Compound  Case  Theory  Remark  Formation energy (against SiH4(g) and H2(g)) [eV]  Change in adsorption energy from the clean surface (positive if weaker) [eV]
SiH3SiHSiH3 adsorbed on Si-terminated Mo3Si(110) precovered with 3.0 CO per nm²  1.35 nm² cell  RPBE//rev-vdW-DF2  the same calculation in rev-vdW-DF2 missed its lab check on clean surfaces; an adsorbate has partly split  -1.04  0.05